{"formula": "W3P", "sg": "I-42m, no. 121", "case": "Se replacing P, 12.5% Se-doped", "xc": "HSE", "average DOS within approximately ±0.4 eV of the Fermi level [states/eV per atom]": 0.488}
{"formula": "ScMnAsO", "sg": "P4/nmm, no. 129", "case": "Hf replacing Sc, 1/8 substitution", "xc": "AM05", "average DOS within approximately ±0.4 eV of the Fermi level [states/eV per atom]": 0.373, "spin polarization ratio near the Fermi energy [%]": -14.52, "maximum local spin moment [Bohr magnetons]": 1.638}
{"formula": "Pd3In2S2", "sg": "R-3m", "case": "neutral In vacancy (6-fold site), 28-atom cell", "xc": "HSE", "average DOS within approximately ±0.4 eV of the Fermi level [states/eV per atom]": 0.335}
{"formula": "RuAgSn4", "sg": "Fmmm", "case": "neutral Ag-on-Ru antisite, 24-atom cell", "xc": "vdW-DF2", "average DOS within approximately ±0.4 eV of the Fermi level [states/eV per atom]": 0.374}